DFT results

formula & symmetry & functional & result \\
\hline
CaMg2Sb2 & P-3m1 & r2SCAN+rVV10 & off-diagonal fraction κOD/κL at room temperature (BTE, r2SCAN) 1 %; lattice thermal conductivity anisotropy ratio κ_max/κ_min at room temperature (BTE, r2SCAN) 1.10; direction-averaged phonon thermal conductivity of the isotopically pure crystal at room temperature from the Boltzmann transport equation with r2SCAN 5.96 W/m·K; four-phonon (4ph) share of scattering among the phonons responsible for heat transport at room temperature from the Peierls–Boltzmann equation in r2SCAN 7 %; κL/κL,bulk for 50 nm grains at room temperature (r2SCAN+vdW) 49 % \\
La2Pd2O5 & P42/m & Boltzmann equation in r2SCAN & off-diagonal fraction κOD/κL at room temperature (BTE, r2SCAN) 4 %; average κL at room temperature (BTE, r2SCAN) 8.42 W/m·K; lattice thermal conductivity anisotropy ratio κ_max/κ_min at room temperature (BTE, r2SCAN) 1.40; r2SCAN BTE phonon thermal conductivity κph in the direction of poorest heat conduction at room temperature 7.43 W/m·K; average relative linewidth ⟨Γ/ω⟩ at room temperature from the r2SCAN phonon Boltzmann equation 1.1 %; phonon thermal conductivity for 20 nm grains at room temperature calculated with r2SCAN 2.9 W/m·K \\